DFT results

Crystal & Symmetry & Theory & Volume [Å³ per atom] \\
\hline
ZnCaBa4 & P4/mmm & DFT-r2SCAN & 50.8 \\
BiSc2Y2Te3 & Cmmm & DFT-r2SCAN & 28.1 \\